First-principles data

r2SCAN run on V3Ga (P4/mmm) finished: cell volume per atom = 14 Å³/atom
r2SCAN run on LaRu2Al10 (Cmcm) (remark: metallic, and in good metals electrons carry most of the heat) finished: Pugh's ratio B/G = 1.49, longitudinal wave speed cL = 6.91 km/s, sound velocity vT (shear mode) = 4.11 km/s, mean acoustic wave velocity = 4.55 km/s, Debye temperature = 532 K, minimum phonon thermal conductivity = 1.3 W/m·K
r2SCAN+rVV10 run on Rb2SiBrCl5 (I4mm) finished: effective mass of electrons = 0.54 m₀
r2SCAN+rVV10 run on BaGaBi2 (P4/mmm) finished: ħω_p (intraband, unscreened) = 5.69 eV, smallest eigenvalue of the unscreened plasma frequency tensor = 3.14 eV, lowest plasmon frequency = 10.85 eV, plasmonic figure of merit −ε′/ε″ at 633 nm = 0.77, solar absorptance of an opaque sample = 28 %, visible light transmittance of a 10 nm film = 24 %